Computed values

Mo(CO)6-treated amorphous HfO2 (6.7 OH/nm², Mo(CO)5 adsorbed, CO released), H2 adsorbed, 1.19 nm² supercell, gas pressure 10 Pa by transition-state theory on optB88-vdW//r2SCAN+rVV10 (remark: not checked against measurements; one patch of a glass that a learned potential made) => log10 of the equilibrium fractional coverage by the intact molecule, ignoring reactions (250 °C) -7.7
α-cristobalite SiO2(101) with 4.9 NH2 per nm², tricarbonyl(trimethylenemethane)ruthenium adsorbed, 1.63 nm² cell, gas at 10 Pa by transition-state theory on r2SCAN+rVV10 (remark: not checked against measurements; the slab has a lower form; the surface is metastable, as it has a lower form) => log10 of the equilibrium fractional coverage by the intact molecule, ignoring reactions (250 °C) -8.3
clean (0001) surface of ruthenium, HfCl4 adsorbed on a full inhibitor layer of butylsilane (bound by SiH3(nBu) → SiC4H10* + H2; 6.3 per nm²), 1.57 nm² supercell, gas pressure 10 Pa by transition-state theory on optB88-vdW//r2SCAN+rVV10 (remark: not checked against measurements; the reference layer relaxed to a lower form; with estimated vibrations) => log10 of the equilibrium fractional coverage by the intact molecule, ignoring reactions (250 °C) -9.0
clean (110) surface of tungsten, trimethylaluminium adsorbed on a full inhibitor layer of butanethiol (bound by BuSH → C4H9S* + ½ H2; 6.1 per nm²), 1.48 nm² supercell, gas pressure 10 Pa by transition-state theory on rev-vdW-DF2//r2SCAN+rVV10 (remark: not checked against measurements; with estimated vibrations) => log10 of the equilibrium fractional coverage by the intact molecule, ignoring reactions (250 °C) -9.8
clean (111) surface of copper, bis(ethylcyclopentadienyl)ruthenium adsorbed on a full inhibitor layer of octylphosphonic acid (bound by OctPO3H2 → PC8H18O3* + ½ H2; 5.4 per nm²), 1.48 nm² supercell, gas pressure 10 Pa by transition-state theory on r2SCAN+rVV10 (remark: not checked against measurements; with estimated vibrations) => log10 of the equilibrium fractional coverage by the intact molecule, ignoring reactions (250 °C) -10.4
bare TiN(100), bis(acetylacetonato)dicarbonylruthenium adsorbed on a full inhibitor layer of aniline (bound by aniline → C6H6N* + ½ H2; 4.5 per nm²), less one molecule per cell,, 1.78 nm² cell, gas at 10 Pa by transition-state theory on rev-vdW-DF2//r2SCAN+rVV10 (remark: not checked against measurements; with estimated vibrations) => log10 of the equilibrium fractional coverage by the intact molecule, ignoring reactions (250 °C) -9.6